Ni(NH<sub>2</sub>SO<sub>3</sub>)<sub>2</sub>·4H<sub>2</sub>O [P-1, No. 2] by r2SCAN+U+rVV10 => hole mass (at 15° from [1−1−1]) 5.6 m_e, hole mass (at 14° from [11−1]) 20 m_e
Na<sub>2</sub>Y(CO<sub>3</sub>)<sub>2</sub>(OH) [C2/c, No. 15] by r2SCAN+rVV10 => electrons per atom (filled shells, O 2p) 4.8, band centre from the valence band top (filled shells, O 2p) -2.97 eV
Cm<sub>6</sub>WO<sub>12</sub> [R-3, No. 148] by r2SCAN shifted to the HSE06 gap => refractive index at long wavelengths 2.17, electronic permittivity 4.72, refractive index at 589 nm 2.24, birefringence at long wavelengths 0.033, birefringence at 589 nm 0.032, Abbe number 23
CuNiCa<sub>2</sub>As<sub>2</sub> [P-6m2, No. 187] by DFT (r2SCAN) => states at the Fermi level 0.38 per eV per atom